| crystal | symmetry | functional | EFG tensor eigenvalue Vzz for Sb [×10²¹ V/m²] | quadrupole asymmetry parameter for antimony | magnitude of the Sb quadrupole coupling constant [MHz] | frequency of the uppermost Sb NQR line [MHz] |
|---|---|---|---|---|---|---|
| Pd3Pt2Sb | Cmmm | DFT-r2SCAN | 4.57 | 0.50 | 60.0 | 17.2 |